* a-InGaZnO$_4$ (cooling rate 3 K/ps), O atom (bonded to 2 In, 1 Ga and 1 Zn; 2.94 Å from the defect) at an O vacancy (charge +2; the missing O was bonded to 2 In and 2 Ga; nearest metals Ga at 2.0 Å, Ga at 2.3 Å, In at 2.5 Å, In at 2.5 Å and Ga at 3.0 Å): LAK on r2SCAN geometries (remark: such values missed their lab check; a learned potential made the glass) electric quadrupole coupling constant C_Q of the O-17 nucleus 4.08 MHz